DFT results

We ran HSE06 ΔSCF on r2SCAN+rVV10 geometries on a surface O atom (bonded to Si, and to Al of the adsorbate; 1.7 Å below the adsorbate-free surface's top heavy atom) beside reacted AlCl3 (split into AlCl2 (on O) and Cl (on Si)) on dehydrated a-SiO$_2$ (strained, exposed Si sites, 1.4 free OH nm⁻²) (coverage 0.69 per nm²) (remark: its lab check passed, but had no case like this; one small patch, and a learned potential made the glass; the surface is metastable, as it has a lower form; other products may be lower) and found that its O 1s core-level binding energy (CLBE, from the surface's pre-adsorption vacuum level, aligned to one measured peak) is 537.03 eV and its O 1s core-level shift with respect to the substrate line is -1.13 eV.